HfGa₂F₈ in C2/m, no. 12 | PET-MAD-S 1.6 (machine-learned potential) | V/N 13.9 Å3/atom